Q: What does DFT-LDA give for a (100) slab of tetragonal SrS<sub>3</sub> (strontium trisulfide) in P-42<sub>1</sub>m, No. 113 (16.6-Å-thick slab)?
A: The ionization potential is 5.37 eV.